First-principles data

DFT-HSE06 run on NaZn2GaO4 (#121) finished: D_calc = 4.825 g/cc, ⟨d_NN⟩ = 1.934 angstrom, cell parameter a = 4.812 angstrom, lattice parameter c = 8.545 angstrom, mean nearest-neighbour (NN) distance of zinc for a coordination number of 4 = 1.993 angstrom
DFT-r2SCAN run on full-Heusler Co2MnGa, ε_[110] = -0.8%, uniaxial finished: D_calc = 8.839 g/cc, ⟨d_NN⟩ = 2.449 angstrom, minimum first-shell distance around Ga = 2.449 angstrom, d_max from Ga to its first coordination shell = 2.461 angstrom, strain averaged over the two transverse directions = 0.217 %
DFT-r2SCAN run on CaY3Pt4Zn2 (#5) finished: D_calc = 9.825 g/cc, ⟨d_NN⟩ = 2.734 angstrom, cell parameter a = 7.145 angstrom, lattice constant b = 8.381 angstrom, lattice parameter c = 7.148 angstrom, conventional unit-cell parameter β = 105.9 deg
DFT-HSE06 run on lutetium orthoaluminate (LuAlO3) (#11) finished: D_calc = 6.407 g/cc, ⟨d_NN⟩ = 1.877 angstrom, cell parameter a = 5.325 angstrom, lattice constant b = 3.420 angstrom, lattice parameter c = 7.516 angstrom, conventional unit-cell parameter β = 108.8 deg [measured: LuAlO3 (Pnma): density 8.4 g/cm³ (298 K, Ce-activated)]
DFT-r2SCAN run on RhGa3 (#221) finished: D_calc = 8.802 g/cc, ⟨d_NN⟩ = 2.751 angstrom, cell parameter a = 3.890 angstrom, average distance from the Ga site to its 12 nearest neighbors = 2.751 angstrom
DFT-r2SCAN run on SnPbGe3Si3 (#6) finished: D_calc = 5.193 g/cc, ⟨d_NN⟩ = 2.490 angstrom, cell parameter a = 7.190 angstrom, lattice constant b = 4.135 angstrom, lattice parameter c = 7.193 angstrom, conventional unit-cell parameter β = 110.1 deg
DFT-HSE06 run on Sr2SiO4 (I4/mmm) finished: D_calc = 5.289 g/cc, ⟨d_NN⟩ = 2.027 angstrom, cell parameter a = 3.703 angstrom, lattice parameter c = 12.24 angstrom, average distance from the Si site to its 6 nearest neighbors = 1.831 angstrom [measured: Sr2SiO4 (orthorhombic, Pnma): density 4.5 g/cm³ (298 K)]
DFT-r2SCAN run on Ti2V3Mn (#166) finished: D_calc = 5.938 g/cc, ⟨d_NN⟩ = 2.517 angstrom, cell parameter a = 5.099 angstrom, lattice parameter c = 11.31 angstrom, average distance from the Ti site to its 16 nearest neighbors = 2.929 angstrom
DFT-r2SCAN run on magnesium sulphide (MgS) (#216) finished: D_calc = 2.062 g/cc, ⟨d_NN⟩ = 2.452 angstrom, cell parameter a = 5.662 angstrom, average distance from the Mg site to its 4 nearest neighbors = 2.452 angstrom [measured: a = 5.62 Å (zincblende); MgS (cubic, Fm-3m): density 2.68 g/cm³ (theoretical density)]
DFT-r2SCAN run on MgLaCu2Ge2 (#164) finished: D_calc = 6.526 g/cc, ⟨d_NN⟩ = 2.623 angstrom, cell parameter a = 4.220 angstrom, lattice parameter c = 7.187 angstrom, average distance from the Cu site to its 7 nearest neighbors = 2.630 angstrom
DFT-r2SCAN run on CuGeTe (Pmn21) finished: D_calc = 6.893 g/cc, ⟨d_NN⟩ = 2.557 angstrom, cell parameter a = 3.969 angstrom, lattice constant b = 5.031 angstrom, lattice parameter c = 6.365 angstrom, average distance from the Cu site to its 6 nearest neighbors = 2.587 angstrom
DFT-r2SCAN run on osmium monoboride (OsB) (#109) finished: D_calc = 16.10 g/cc, ⟨d_NN⟩ = 2.188 angstrom, cell parameter a = 2.861 angstrom, lattice parameter c = 10.13 angstrom, average distance from the Os site to its 6 nearest neighbors = 2.199 angstrom
DFT-r2SCAN run on Ti3Fe3Ir3InGa2 (Imm2) finished: D_calc = 11.52 g/cc, ⟨d_NN⟩ = 2.567 angstrom, cell parameter a = 4.263 angstrom, lattice constant b = 12.78 angstrom, lattice parameter c = 6.044 angstrom, mean nearest-neighbour (NN) distance of gallium for a coordination number of 8 = 2.587 angstrom
DFT-r2SCAN run on Rb2NbSeBr3F2 (Fmm2) finished: D_calc = 3.757 g/cc, ⟨d_NN⟩ = 2.578 angstrom, cell parameter a = 9.520 angstrom, lattice constant b = 10.51 angstrom, lattice parameter c = 10.97 angstrom, average F-site bond length (first coordination sphere) = 1.899 angstrom
DFT-PBEsol run on Ca2Mg4TeS5 (#12) finished: D_calc = 3.159 g/cc, ⟨d_NN⟩ = 2.659 angstrom, cell parameter a = 20.01 angstrom, lattice constant b = 3.864 angstrom, lattice parameter c = 6.713 angstrom, conventional unit-cell parameter β = 109.6 deg
DFT-r2SCAN run on Sc4BiSb3Se4 (I4mm) finished: D_calc = 5.993 g/cc, ⟨d_NN⟩ = 2.806 angstrom, cell parameter a = 5.462 angstrom, lattice parameter c = 19.88 angstrom, mean nearest-neighbour (NN) distance of antimony for a coordination number of 5 = 3.002 angstrom, mean nearest-neighbour (NN) distance of bismuth for a coordination number of 5 = 3.034 angstrom